Computed values

We ran r²SCAN on monoclinic PtSi₂ [No. 12] and found that its nearest neighbours (Si–Si) is 2.33 Å and its nearest neighbours (Pt–Si) is 2.42 Å.
When tetragonal KInCl₂F₂ [No. 123] is calculated with r²SCAN, the nearest neighbours (In–F) is 2.08 Å, the nearest neighbours (In–Cl) is 2.48 Å and the nearest neighbours (K–Cl) is 3.36 Å.
When Ce2N2Te [I4/mmm] is calculated with r²SCAN, the nearest neighbours (Ce–N) is 2.28 Å and the nearest neighbours (Ce–Te) is 3.52 Å.
We ran r²SCAN on cubic ordered Ta₀.₅Nb₀.₅Fe [No. 225] and found that its nearest neighbours (Nb–Fe) is 2.66 Å and its nearest neighbours (Ta–Fe) is 2.66 Å.
When V2O4(OH) [C2/m] is calculated with r2SCAN+U, the nearest neighbours (O–H) is 0.98 Å and the nearest neighbours (V–O) is 1.60 Å.
We ran r²SCAN on Li2Mg3TiO6 [C2/m] and found that its nearest neighbours (Ti–O) is 1.97 Å, its nearest neighbours (Mg–O) is 2.03 Å and its nearest neighbours (Li–O) is 2.09 Å.
When FrCdP [P4/nmm] is calculated with r2SCAN+rVV10, the nearest neighbours (Cd–P) is 2.72 Å and the nearest neighbours (Fr–P) is 3.58 Å.
We ran r2SCAN+rVV10 on triclinic C₁₅H₁₂F₃N₃ [No. 2] and found that its nearest neighbours (C–H) is 1.08 Å, its nearest neighbours (C–N) is 1.33 Å, its nearest neighbours (C–F) is 1.34 Å, its nearest neighbours (N–N) is 1.34 Å and its nearest neighbours (C–C) is 1.36 Å.
When hexagonal Pd₂InSb [No. 187] is calculated with r²SCAN, the nearest neighbours (Pd–Sb) is 2.73 Å and the nearest neighbours (Pd–In) is 2.75 Å.
When orthorhombic Sr₄ZnGa₃ [No. 25] is calculated with r²SCAN, the nearest neighbours (Zn–Ga) is 2.51 Å, the nearest neighbours (Ga–Ga) is 2.62 Å, the nearest neighbours (Sr–Zn) is 3.26 Å and the nearest neighbours (Sr–Ga) is 3.29 Å.
We ran r2SCAN+rVV10 on FrCuNpSe3 [Cmcm] and found that its nearest neighbours (Cu–Se) is 2.42 Å, its nearest neighbours (Np–Se) is 2.81 Å and its nearest neighbours (Fr–Se) is 3.66 Å.
When triclinic C₁₉H₁₃ClF₂N₂O₂ [No. 2] is calculated with r2SCAN+rVV10, the nearest neighbours (H–N) is 1.03 Å, the nearest neighbours (C–H) is 1.08 Å, the nearest neighbours (C–O) is 1.23 Å, the nearest neighbours (C–N) is 1.32 Å, the nearest neighbours (C–F) is 1.34 Å and the nearest neighbours (C–C) is 1.38 Å.
We ran r2SCAN+U on trigonal LiPuSnCl₆ [No. 163] and found that its nearest neighbours (Li–Cl) is 2.59 Å, its nearest neighbours (Pu–Cl) is 2.73 Å and its nearest neighbours (Sn–Cl) is 2.86 Å.
When tetragonal Sc₃AuO [No. 140] is calculated with r²SCAN, the nearest neighbours (Sc–O) is 2.21 Å and the nearest neighbours (Sc–Au) is 2.81 Å.
When tetragonal ScZr₂Ti₂ [No. 127] is calculated with r²SCAN, the nearest neighbours (Ti–Ti) is 2.79 Å, the nearest neighbours (Zr–Ti) is 2.88 Å and the nearest neighbours (Sc–Ti) is 3.10 Å.
When orthorhombic Ba(OCN)I [No. 62] is calculated with r²SCAN, the nearest neighbours (C–N) is 1.19 Å, the nearest neighbours (C–O) is 1.21 Å, the nearest neighbours (Ba–N) is 2.80 Å and the nearest neighbours (C–I) is 3.59 Å.
We ran r2SCAN+rVV10 on C13H11ClF2N2O3 [P-1] and found that its nearest neighbours (C–H) is 1.08 Å, its nearest neighbours (C–O) is 1.21 Å, its nearest neighbours (C–N) is 1.30 Å, its nearest neighbours (C–C) is 1.36 Å, its nearest neighbours (C–F) is 1.36 Å and its nearest neighbours (C–Cl) is 1.74 Å.
When La6InGe2 [Immm] is calculated with r²SCAN, the nearest neighbours (Ge–Ge) is 2.51 Å, the nearest neighbours (La–Ge) is 3.07 Å and the nearest neighbours (La–In) is 3.36 Å.
When monoclinic AgCu₂SnF₈ [No. 12] is calculated with r2SCAN+U, the nearest neighbours (Cu–F) is 1.93 Å, the nearest neighbours (Sn–F) is 1.98 Å and the nearest neighbours (Ag–F) is 2.26 Å.
We ran r2SCAN+rVV10 on trigonal KAgCeBr₆ [No. 163] and found that its nearest neighbours (Ce–Br) is 2.80 Å, its nearest neighbours (Ag–Br) is 2.85 Å and its nearest neighbours (K–Br) is 3.20 Å.
We ran r²SCAN on tetragonal Ca₂MgZn₄In₃ [No. 115] and found that its nearest neighbours (Zn–In) is 2.60 Å, its nearest neighbours (Mg–Zn) is 2.74 Å and its nearest neighbours (Ca–In) is 3.35 Å.
We ran r²SCAN on NaTa2Si2O8(PO4) [Cc] and found that its nearest neighbours (P–O) is 1.52 Å, its nearest neighbours (Si–O) is 1.61 Å, its nearest neighbours (Ta–O) is 1.89 Å and its nearest neighbours (Na–O) is 2.43 Å.
When AgCoI4 [I-4] is calculated with r2SCAN+U+rVV10, the nearest neighbours (Co–I) is 2.58 Å and the nearest neighbours (Ag–I) is 2.77 Å.
We ran r2SCAN+rVV10 on orthorhombic BaPb₂Se₃ [No. 71] and found that its nearest neighbours (Pb–Se) is 3.06 Å and its nearest neighbours (Ba–Se) is 3.16 Å.
When monoclinic Sr₂PdHfO₆ [No. 14] is calculated with r²SCAN, the nearest neighbours (Pd–O) is 1.99 Å, the nearest neighbours (Hf–O) is 2.05 Å and the nearest neighbours (Sr–O) is 2.55 Å.
When tetragonal LaNi₂Al₉ [No. 141] is calculated with r²SCAN, the nearest neighbours (Ni–Al) is 2.52 Å and the nearest neighbours (La–Al) is 3.31 Å.
We ran r²SCAN on orthorhombic Sc₇As₂Te₂ [No. 44] and found that its nearest neighbours (Sc–As) is 2.70 Å and its nearest neighbours (Sc–Te) is 2.90 Å.
When orthorhombic Na₃BaSr₂Sb₃ [No. 38] is calculated with r2SCAN+rVV10, the nearest neighbours (Na–Sb) is 3.12 Å, the nearest neighbours (Sr–Sb) is 3.44 Å and the nearest neighbours (Ba–Sb) is 3.54 Å.
We ran r²SCAN on orthorhombic BaNH (barium imide) [No. 63] and found that its nearest neighbours (N–H) is 1.04 Å and its nearest neighbours (Ba–N) is 2.54 Å.
When monoclinic CuPd₃F₉ [No. 9] is calculated with r2SCAN+U, the nearest neighbours (Cu–F) is 1.89 Å and the nearest neighbours (Pd–F) is 1.89 Å.
When monoclinic La₄Pd₂Sn₅ [No. 12] is calculated with r²SCAN, the nearest neighbours (Pd–Sn) is 2.73 Å and the nearest neighbours (La–Sn) is 3.25 Å.
We ran r²SCAN on SrLa5Mg6 [Immm] and found that its nearest neighbours (La–Mg) is 3.41 Å and its nearest neighbours (Sr–Mg) is 3.53 Å.